AcMnO6Tl2 in P1, no. 1 / r2SCAN shifted to the HSE06 gap / index of refraction at 589 nm along a principal axis tilted 64° from b 2.28 / refractive index at 589 nm for light polarized at 43° to a 2.48 / index of refraction at 589 nm along a principal axis tilted 26° from b 2.51
C18H11F in P2_1, no. 4 / r2SCAN+rVV10 / effective mass of electrons along the crystallographic b axis 2.0 m₀ / effective mass of electrons normal to the (100) plane 16 m₀